With r2SCAN+rVV10, we obtain for Ba$_{4}$Ag$_{2}$O (space group P2$_{1}$/m) (remark: doubtful: it includes the strain energy of another functional's geometry) a formation energy of -0.90 eV/atom.